DFT results

dissociation step *CH3C → *CH3 + *C on the (110) facet of NiAl terminated by both Al and Ni; harmonic transition-state theory on optB88-vdW//rev-vdW-DF2 (remark: the same calculation in rev-vdW-DF2 missed its lab check on barriers); log₁₀ of the forward rate constant k_f (s⁻¹) at 200 °C -1.9; log₁₀ of the forward rate constant k_f (s⁻¹) at 300 °C 0.7; log₁₀ of the forward rate constant k_f (s⁻¹) at 400 °C 2.6; base-10 logarithm of the per-site reverse rate constant in s⁻¹ at 300 °C and unit coverages 7.1
reaction Me-amd* + O* → CH3NC(CH3)NCH2* + OH* on Ni(111), Me-amd: N,N'-dimethylacetamidinate; harmonic transition-state theory on rev-vdW-DF2 (remark: this method missed its lab check on barriers); log10 k_fwd (s⁻¹ per site, unit coverages) at 200 °C 1.2; log10 k_fwd (s⁻¹ per site, unit coverages) at 300 °C 3.1; log10 k_fwd (s⁻¹ per site, unit coverages) at 400 °C 4.4; base-10 logarithm of the per-site reverse rate constant in s⁻¹ at 300 °C and unit coverages 2.7
reaction Al(hfac)(CH3)* → Al(hfac)* + CH3* on Al-terminated θ-CuAl2(001), hfac: hexafluoroacetylacetonate; harmonic transition-state theory on optB88-vdW//rev-vdW-DF2 (remark: the same calculation in rev-vdW-DF2 missed its lab check on barriers); log₁₀ of the forward rate constant k_f (s⁻¹) at 200 °C -5.1; log₁₀ of the forward rate constant k_f (s⁻¹) at 300 °C -2.0; log₁₀ of the forward rate constant k_f (s⁻¹) at 400 °C 0.2; base-10 logarithm of the per-site reverse rate constant in s⁻¹ at 300 °C and unit coverages 6.6
SiHOH* dissociation to OH* + SiH* over the Ru/Si-terminated CsCl-type RuSi(110) slab; harmonic transition-state theory on optB88-vdW//rev-vdW-DF2 (remark: the same calculation in rev-vdW-DF2 missed its lab check on barriers); log₁₀ of the forward rate constant k_f (s⁻¹) at 200 °C 1.9; log₁₀ of the forward rate constant k_f (s⁻¹) at 300 °C 3.7; log₁₀ of the forward rate constant k_f (s⁻¹) at 400 °C 5.0; base-10 logarithm of the per-site reverse rate constant in s⁻¹ at 300 °C and unit coverages 9.2
elementary step CH2C(O)CHC(C)O* + * → CH2C(O)CHCC* + O* on Co(0001); harmonic transition-state theory on optB88-vdW//rev-vdW-DF2 (remark: the same calculation in rev-vdW-DF2 missed its lab check on barriers); log₁₀ of the forward rate constant k_f (s⁻¹) at 200 °C 3.4; log₁₀ of the forward rate constant k_f (s⁻¹) at 300 °C 5.2; log₁₀ of the forward rate constant k_f (s⁻¹) at 400 °C 6.4; base-10 logarithm of the per-site reverse rate constant in s⁻¹ at 300 °C and unit coverages -1.0
the reaction NH2* + O* → NH* + OH* on Si-terminated C54-TiSi2(111); harmonic transition-state theory on r²SCAN+rVV10//rev-vdW-DF2 (remark: the same calculation in rev-vdW-DF2 missed its lab check on barriers; the surface itself rearranges); log10 k_fwd (s⁻¹ per site, unit coverages) at 200 °C 3.5; log10 k_fwd (s⁻¹ per site, unit coverages) at 300 °C 5.1; log10 k_fwd (s⁻¹ per site, unit coverages) at 400 °C 6.2; base-10 logarithm of the per-site reverse rate constant in s⁻¹ at 300 °C and unit coverages 10.2
reaction Al(C2H5)(acac)* → Al(acac)* + C2H5* on Al/Rh-terminated RhAl(110), acac: acetylacetonate; harmonic transition-state theory on optB88-vdW//rev-vdW-DF2 (remark: the same calculation in rev-vdW-DF2 missed its lab check on barriers); log₁₀ of the forward rate constant k_f (s⁻¹) at 200 °C 5.6; log₁₀ of the forward rate constant k_f (s⁻¹) at 300 °C 7.3; log₁₀ of the forward rate constant k_f (s⁻¹) at 400 °C 8.4; base-10 logarithm of the per-site reverse rate constant in s⁻¹ at 300 °C and unit coverages 7.4
surface reaction Ti(NH2)I3(ads) + H(ads) → Ti(NH2)I2(ads) + HI(ads) on N/Ti-terminated TiN(100); harmonic transition-state theory on RPBE//rev-vdW-DF2 (remark: only an estimate, as no saddle converged); log10 k_fwd (s⁻¹ per site, unit coverages) at 200 °C -5.5; log10 k_fwd (s⁻¹ per site, unit coverages) at 300 °C -2.2; log10 k_fwd (s⁻¹ per site, unit coverages) at 400 °C 0.1; base-10 logarithm of the per-site reverse rate constant in s⁻¹ at 300 °C and unit coverages 11.0
elementary step *MoO2Cl2 → *MoO2Cl + *Cl on tetragonal-phase MoSi2(110) with mixed Mo/Si termination; harmonic transition-state theory on RPBE//rev-vdW-DF2 (remark: it probably has a faster way to split); log₁₀ of the forward rate constant k_f (s⁻¹) at 200 °C 10.5; log₁₀ of the forward rate constant k_f (s⁻¹) at 300 °C 10.9; log₁₀ of the forward rate constant k_f (s⁻¹) at 400 °C 11.3; base-10 logarithm of the per-site reverse rate constant in s⁻¹ at 300 °C and unit coverages 9.0; log10 of the reactive sticking coefficient at 300 °C 0.0
elementary step SiFI* + * → SiI* + F* on Mo3Si(110) with Si termination; harmonic transition-state theory on r²SCAN+rVV10//rev-vdW-DF2 (remark: the same calculation in rev-vdW-DF2 missed its lab check on barriers; a lower path, on which other bonds change too, may exist; the barrier may be too low, as DFT didn't follow the whole path); log₁₀ of the forward rate constant k_f (s⁻¹) at 200 °C 1.1; log₁₀ of the forward rate constant k_f (s⁻¹) at 300 °C 3.1; log₁₀ of the forward rate constant k_f (s⁻¹) at 400 °C 4.5; base-10 logarithm of the per-site reverse rate constant in s⁻¹ at 300 °C and unit coverages 5.0
elementary step H2* → 2 H* on IrAl(110) with mixed Al/Ir termination; harmonic transition-state theory on RPBE//rev-vdW-DF2 (remark: it probably has a faster way to split; the saddle is mainly another motion than the bond's breaking); log₁₀ of the forward rate constant k_f (s⁻¹) at 200 °C 9.1; log₁₀ of the forward rate constant k_f (s⁻¹) at 300 °C 9.5; log₁₀ of the forward rate constant k_f (s⁻¹) at 400 °C 9.8; base-10 logarithm of the per-site reverse rate constant in s⁻¹ at 300 °C and unit coverages 2.6; log10 of the reactive sticking coefficient at 300 °C -2.5
surface reaction CH3CC_ads → CH2CC_ads + H_ads on Al3Sc(111), Al/Sc termination; harmonic transition-state theory on rev-vdW-DF2 (remark: this method missed its lab check on barriers); log₁₀ of the forward rate constant k_f (s⁻¹) at 200 °C 4.5; log₁₀ of the forward rate constant k_f (s⁻¹) at 300 °C 6.1; log₁₀ of the forward rate constant k_f (s⁻¹) at 400 °C 7.2; base-10 logarithm of the per-site reverse rate constant in s⁻¹ at 300 °C and unit coverages 7.5
the reaction CCC(C)CCHCO* → CHCC(C)CC* + CO* on Ru(10-11); harmonic transition-state theory on rev-vdW-DF2 (remark: this method missed its lab check on barriers); log₁₀ of the forward rate constant k_f (s⁻¹) at 200 °C 7.2; log₁₀ of the forward rate constant k_f (s⁻¹) at 300 °C 8.5; log₁₀ of the forward rate constant k_f (s⁻¹) at 400 °C 9.3; base-10 logarithm of the per-site reverse rate constant in s⁻¹ at 300 °C and unit coverages 0.3
reaction Mo(PhEt)2* → Mo(cyclo[C(CHCH3)CHCHCHCHCH])(PhEt)* + H* on Mo(110) precovered with 9.1 H per nm², 1.75 nm² cell, PhEt: ethylbenzene; harmonic transition-state theory on rev-vdW-DF2 (remark: this method missed its lab check on clean surfaces' barriers; may be too fast, as any rise to the separated fragments isn't counted); log₁₀ of the forward rate constant k_f (s⁻¹) at 200 °C 11.5; log₁₀ of the forward rate constant k_f (s⁻¹) at 300 °C 11.8; log₁₀ of the forward rate constant k_f (s⁻¹) at 400 °C 12.1
elementary step TaH3* + * → TaH2* + H* on TaSi2(10-12) with Si termination; harmonic transition-state theory on r²SCAN+rVV10//rev-vdW-DF2 (remark: the same calculation in rev-vdW-DF2 missed its lab check on barriers; the surface itself rearranges); log₁₀ of the forward rate constant k_f (s⁻¹) at 200 °C 9.3; log₁₀ of the forward rate constant k_f (s⁻¹) at 300 °C 10.0; log₁₀ of the forward rate constant k_f (s⁻¹) at 400 °C 10.5; base-10 logarithm of the per-site reverse rate constant in s⁻¹ at 300 °C and unit coverages 9.1
SiHCl3(ads) → SiCl3(ads) + H(ads) on TiSi(210) (Si termination, b < c < a setting); harmonic transition-state theory on rev-vdW-DF2 (remark: this method missed its lab check on barriers); log₁₀ of the forward rate constant k_f (s⁻¹) at 200 °C 12.9; log₁₀ of the forward rate constant k_f (s⁻¹) at 300 °C 12.9; log₁₀ of the forward rate constant k_f (s⁻¹) at 400 °C 12.9; base-10 logarithm of the per-site reverse rate constant in s⁻¹ at 300 °C and unit coverages 9.3; log10 of the reactive sticking coefficient at 300 °C 0.0
RhCl(CO)* → RhCl* + CO* on Rh(111) with 6.0 CO/nm² preadsorbed, lateral cell area: 1.01 nm²; harmonic transition-state theory on RPBE//rev-vdW-DF2 (remark: only an estimate, as no saddle converged; may be too fast, as any rise to the separated fragments isn't counted); log₁₀ of the forward rate constant k_f (s⁻¹) at 200 °C 4.0; log₁₀ of the forward rate constant k_f (s⁻¹) at 300 °C 5.6; log₁₀ of the forward rate constant k_f (s⁻¹) at 400 °C 6.7
surface reaction CH3CCHCCH2_ads → CH3CCHCCH_ads + H_ads on NiSi(111), Ni/Si termination; harmonic transition-state theory on optB88-vdW//rev-vdW-DF2 (remark: the same calculation in rev-vdW-DF2 missed its lab check on barriers); log₁₀ of the forward rate constant k_f (s⁻¹) at 200 °C 4.5; log₁₀ of the forward rate constant k_f (s⁻¹) at 300 °C 6.1; log₁₀ of the forward rate constant k_f (s⁻¹) at 400 °C 7.3; base-10 logarithm of the per-site reverse rate constant in s⁻¹ at 300 °C and unit coverages 3.3
surface reaction CH2NCHC_ads → CHNCHC_ads + H_ads on CoSi(100), Co/Si termination; harmonic transition-state theory on r²SCAN+rVV10//rev-vdW-DF2 (remark: the same calculation in rev-vdW-DF2 missed its lab check on barriers; the slab's lower magnetic state isn't used); log₁₀ of the forward rate constant k_f (s⁻¹) at 200 °C 6.3; log₁₀ of the forward rate constant k_f (s⁻¹) at 300 °C 7.6; log₁₀ of the forward rate constant k_f (s⁻¹) at 400 °C 8.5; base-10 logarithm of the per-site reverse rate constant in s⁻¹ at 300 °C and unit coverages 7.6
elementary step NbF5(ads) + H(ads) → NbF4(ads) + HF(ads) on the Si-terminated (10-12) surface of NbSi2; harmonic transition-state theory on r²SCAN+rVV10//rev-vdW-DF2 (remark: the same calculation in rev-vdW-DF2 missed its lab check on barriers; the saddle is only one stage's, and another may be higher; the barrier may be too low, as DFT didn't follow the whole path; DFT didn't follow the whole path); log10 k_fwd (s⁻¹ per site, unit coverages) at 200 °C -7.8; log10 k_fwd (s⁻¹ per site, unit coverages) at 300 °C -4.0; log10 k_fwd (s⁻¹ per site, unit coverages) at 400 °C -1.3; base-10 logarithm of the per-site reverse rate constant in s⁻¹ at 300 °C and unit coverages 3.1
elementary step SiH2I* + * → SiHI* + H* on CoSi2(111) with Si termination; harmonic transition-state theory on rev-vdW-DF2 (remark: this method missed its lab check on barriers); log₁₀ of the forward rate constant k_f (s⁻¹) at 200 °C 10.7; log₁₀ of the forward rate constant k_f (s⁻¹) at 300 °C 11.0; log₁₀ of the forward rate constant k_f (s⁻¹) at 400 °C 11.3; base-10 logarithm of the per-site reverse rate constant in s⁻¹ at 300 °C and unit coverages 8.3
reaction Ir(C2H4)2(Cp)* → Ir(C2H4)(Cp)* + C2H4* on Ir(211); harmonic transition-state theory on r²SCAN+rVV10//rev-vdW-DF2 (remark: the same calculation in rev-vdW-DF2 missed its lab check on barriers; it probably has a faster way to split); log₁₀ of the forward rate constant k_f (s⁻¹) at 200 °C 8.9; log₁₀ of the forward rate constant k_f (s⁻¹) at 300 °C 9.9; log₁₀ of the forward rate constant k_f (s⁻¹) at 400 °C 10.5; base-10 logarithm of the per-site reverse rate constant in s⁻¹ at 300 °C and unit coverages -7.3; log10 of the reactive sticking coefficient at 300 °C 0.0
Ta(NH)F* + HF* formation from Ta(HF)(NH)F* on the (10-11) plane of ε-TaN with a terminating N layer; harmonic transition-state theory on rev-vdW-DF2 (remark: this method missed its lab check on barriers; freeing the products takes more than this barrier; a reactant or product has no intact minimum); log₁₀ of the forward rate constant k_f (s⁻¹) at 200 °C 8.6; log₁₀ of the forward rate constant k_f (s⁻¹) at 300 °C 9.5; log₁₀ of the forward rate constant k_f (s⁻¹) at 400 °C 10.1
reaction CH3N(CH2)CH2CH(CH3)O(a) → CH3CH(O)CH2N(CH2)CH2(a) + H(a) on δ-Ni2Si(100), Ni termination, b < a < c axis convention; harmonic transition-state theory on optB88-vdW//rev-vdW-DF2 (remark: the same calculation in rev-vdW-DF2 missed its lab check on barriers); log₁₀ of the forward rate constant k_f (s⁻¹) at 200 °C 6.3; log₁₀ of the forward rate constant k_f (s⁻¹) at 300 °C 7.5; log₁₀ of the forward rate constant k_f (s⁻¹) at 400 °C 8.3; base-10 logarithm of the per-site reverse rate constant in s⁻¹ at 300 °C and unit coverages 7.9